Calculated properties

- half-Heusler ScPtSb (F-43m): PET-OMAD-S (machine-learned potential) longitudinal sound velocity v_l (polycrystalline) 4.354 km s⁻¹, transverse acoustic velocity v_T in polycrystalline form 2.359 km s⁻¹, Debye temperature from elastic constants 284.2 K